| Compound | Case | Method | Remark | E$_{th}$ (thermochemical, 0 K) [eV] |
|---|---|---|---|---|
| gas-phase dissociative ionization e⁻ + C2H3F → CHF=CH + H⁺ + 2 e⁻ | parent molecule: fluoroethylene | ωB97M-V//ωB97X-D3(BJ) | - | 18.36 |
| gas-phase dissociative ionization e⁻ + ZrCp(NH2) → ZrCp + NH2⁺ + 2 e⁻ | - | ωB97M-V//ωB97X-D3(BJ) | not checked against measurements; a ground state's spin is unsure | 15.53 |
| gas-phase EI fragmentation pathway CF$_2$Br$_2$ + e⁻ → CF$_2$Br + Br⁺ + 2e⁻ | - | B2GP-PLYP-D3(BJ)//ωB97X-D3(BJ) | this method's mean absolute error is over its lab check's limit | 14.31 |
| dissociative electron attachment to gas-phase Ru(CO)$_3$(THF) yielding Ru(CO)$_3$⁻ and tetrahydrofuran | thf: tetrahydrofuran | PBE0-D3(BJ)//ωB97X-D3(BJ) | not checked against measurements | -0.58 |
| gas-phase EI fragmentation pathway Si(SiH$_3$)F + e⁻ → Si(SiH$_3$) + F⁺ + 2e⁻ | - | r2SCAN-D4//ωB97X-D3(BJ) | not checked against measurements | 23.39 |
| gas-phase dissociative ionization e⁻ + Nb(NtBu)F → Nb(NtBu)⁺ + F + 2 e⁻ | - | B2GP-PLYP-D3(BJ)//ωB97X-D3(BJ) | not checked against measurements | 12.42 |
| gas-phase ion-pair formation e⁻ + Zr(CH2SiMe3)Cl3 → ZrCl3⁻ + CH2SiMe3⁺ (rearranged) + e⁻ | - | ωB97M-V//ωB97X-D3(BJ) | not checked against measurements; a ground state's spin is unsure | 8.09 |
| the gas-phase ion-pair formation e⁻ + MoCl3(OMe) → MoCl3⁻ + OCH3⁺ (rearranged) + e⁻ | - | B2GP-PLYP-D3(BJ)//ωB97X-D3(BJ) | not checked against measurements | 8.22 |
| the gas-phase ion-pair formation e⁻ + GaMe2F → GaMe2⁺ + F⁻ + e⁻ | - | PBE0-D3(BJ)//ωB97X-D3(BJ) | not checked against measurements | 8.35 |
| gas-phase dissociative electron attachment e⁻ + GeMe2F2 → GeMeF2 + CH3⁻ | - | ωB97M-V//ωB97X-D3(BJ) | not checked against measurements | 3.43 |
| gas-phase ion-pair formation e⁻ + MoCp2Br2 → MoCp2Br⁺ + Br⁻ + e⁻ | - | r2SCAN-D4//ωB97X-D3(BJ) | not checked against measurements; a ground state's spin is unsure | 5.33 |
| electron-impact fragmentation of Ga(OAc)$_2$ gas into the positive ion Ga(OAc)⁺ and the negative ion OAc⁻ | - | r2SCAN-D4//ωB97X-D3(BJ) | not checked against measurements | 8.15 |